Task: estimate the optB86b-vdW result for a (11-20)-oriented surface of α-NaAlO₂ (t_film = 8.6 Å) (remark: doubtful: it includes the strain energy of another functional's geometry).
Answer: surface energy 1.67 J m-2

Q: What does PET-OMat-S (machine-learned potential) give for the (001) surface of pyrite-type NiS2 [Pa-3] (8.3 Å film)?
A: The surface energy is 0.23 J m-2.

Task: estimate the PBE result for a (110)-oriented surface of anatase-type ZrO₂ (t_film = 8.5 Å) (remark: doubtful: it includes the strain energy of another functional's geometry).
Answer: surface energy 1.41 J m-2
Experiment gives ZrO2 (monoclinic, P21/c) a mean surface energy of 1.9 J/m² (surface enthalpy, derived from calorimetric data).

Q: What does PET-OMAD-S (machine-learned potential) give for a (100)-oriented surface of CaZn₂Ge₂ [P4/nmm, no. 129] (t_film = 6.3 Å)?
A: The surface energy is 0.79 J m-2.

Task: estimate the vdW-DF-cx result for a (11-20)-oriented surface of Al₄PAs₂Sb [P3m1, no. 156] (t_film = 4.1 Å) (remark: doubtful: it includes the strain energy of another functional's geometry).
Answer: surface energy 0.74 J m-2

Task: estimate the SevenNet-0 (machine-learned potential) result for a (0001)-oriented surface of hcp Cd (t_film = 10.6 Å).
Answer: surface energy 0.31 J m-2
Experiment gives Cd (phase not stated) a mean surface energy of 0.675 J/m² (563 to 573 K).

Task: estimate the MACE-MPA-0 (machine-learned potential) result for a (001)-oriented surface of HfNbO₄ [P2₁/c, no. 14] (t_film = 10.6 Å).
Answer: surface energy 0.93 J m-2

Task: estimate the LDA result for a (110)-oriented surface of chalcopyrite CuAlSe₂ (t_film = 5.9 Å) (remark: doubtful: it includes the strain energy of another functional's geometry).
Answer: surface energy 0.53 J m-2

Q: What does PET-OMat-S (machine-learned potential) give for the (11-20) surface of BeGeAs2 [R3m] (5.8 Å film)?
A: The surface energy is 0.72 J m-2.

Task: estimate the r²SCAN result for a (001)-oriented surface of YP [Fm-3m, no. 225] (t_film = 11.2 Å).
Answer: surface energy 0.81 J m-2

Q: What does r²SCAN give for a (010)-oriented surface of Sn₃SeTe₂ [C2/m, no. 12] (t_film = 19.7 Å)?
A: The surface energy is 0.27 J m-2.

Q: What does PET-MAD-S 1.6 (machine-learned potential) give for the (11-20) surface of InGaN2 [P3m1] (5.0 Å film)?
A: The surface energy is 1.52 J m-2.

Q: What does r²SCAN give for a (0001)-oriented surface of Cu₃Ga [P6₃/mmc, no. 194] (t_film = 8.5 Å) (remark: doubtful: it includes the strain energy of another functional's geometry)?
A: The surface energy is 1.34 J m-2.

Q: What does PET-OMat-S (machine-learned potential) give for a (010)-oriented surface of ZrPtSi₂ [Pmc2₁, no. 26] (t_film = 6.9 Å)?
A: The surface energy is 2.06 J m-2.

Task: estimate the PBEsol result for a (010)-oriented surface of TaW [P2/m, no. 10] (t_film = 15.9 Å).
Answer: surface energy 3.10 J m-2

Task: estimate the PBE result for a (100)-oriented surface of β-Ga₂O₃ [C2/m, no. 12] (t_film = 17.9 Å) (remark: doubtful: it includes the strain energy of another functional's geometry).
Answer: surface energy 0.43 J m-2

Q: What does LDA give for the (11-20) surface of Ba2SrSi6 [P-3m1] (8.0 Å film) (remark: doubtful: it includes the strain energy of another functional's geometry)?
A: The surface energy is 0.72 J m-2.

Task: estimate the PBEsol result for the (110) surface of rock-salt ZrN [Fm-3m] (4.8 Å film).
Answer: surface energy 2.99 J m-2

Q: What does SevenNet-0 (machine-learned potential) give for a (100)-oriented surface of orthorhombic NiGe [Pnma, no. 62] (t_film = 13.5 Å)?
A: The surface energy is 1.36 J m-2.

Q: What does SCAN give for the (001) surface of rutile-type CaBr2 [P42/mnm] (4.4 Å film) (remark: doubtful: it includes the strain energy of another functional's geometry)?
A: The surface energy is 0.26 J m-2.

Task: estimate the vdW-DF-cx result for a (110)-oriented surface of bcc W (t_film = 6.7 Å) (remark: doubtful: it includes the strain energy of another functional's geometry).
Answer: surface energy 3.85 J m-2
As measured, W (Im-3m) has a mean surface energy of 2.9 J/m².

Q: What does PET-OMat-S (machine-learned potential) give for a (10-10)-oriented surface of Co₂PtSi₆ [P-3m1, no. 164] (t_film = 6.6 Å)?
A: The surface energy is 1.51 J m-2.

Task: estimate the PBEsol+D3(BJ) result for a (100)-oriented surface of Ga₂AlAs₃ [Imm2, no. 44] (t_film = 10.2 Å) (remark: doubtful: it includes the strain energy of another functional's geometry).
Answer: surface energy 0.98 J m-2

Q: What does r2SCAN+D3(BJ) give for a (11-20)-oriented surface of Al₄P₂AsSb [R3m, no. 160] (t_film = 6.1 Å) (remark: doubtful: it includes the strain energy of another functional's geometry)?
A: The surface energy is 0.97 J m-2.

Task: estimate the r2SCAN+D3(BJ) result for a (001)-oriented surface of baddeleyite-type HfO₂ (t_film = 10.5 Å).
Answer: surface energy 1.95 J m-2

Q: What does PBE give for a (010)-oriented surface of Cu₂ClBr [Pmc2₁, no. 26] (t_film = 19.9 Å) (remark: doubtful: it includes the strain energy of another functional's geometry)?
A: The surface energy is -0.16 J m-2.

Task: estimate the rev-vdW-DF2 result for the (110) surface of Ag [Fm-3m] (10.0 Å film) (remark: doubtful: it includes the strain energy of another functional's geometry).
Answer: surface energy 1.18 J m-2
As measured, Ag (Fm-3m) has a mean surface energy of 1.14 J/m² (crystal-vapour).

Q: What does PET-MAD-S 1.6 (machine-learned potential) give for a (001)-oriented surface of Ru₂GeSi [P2₁, no. 4] (t_film = 14.3 Å)?
A: The surface energy is 2.34 J m-2.

Q: What does MACE-MPA-0 (machine-learned potential) give for the (11-20) surface of rhombohedral GeSe [R3m] (7.8 Å film)?
A: The surface energy is 0.15 J m-2.

Task: estimate the LDA result for a (11-20)-oriented surface of GaAlN₂ [P3m1, no. 156] (t_film = 7.9 Å) (remark: doubtful: it includes the strain energy of another functional's geometry).
Answer: surface energy 2.21 J m-2

Q: What does LDA give for a (110)-oriented surface of GeSiO₄ [C222₁, no. 20] (t_film = 10.2 Å) (remark: doubtful: it includes the strain energy of another functional's geometry)?
A: The surface energy is 1.09 J m-2.

Task: estimate the PBE result for a (10-10)-oriented surface of wurtzite CdS (t_film = 14.6 Å).
Answer: surface energy 0.33 J m-2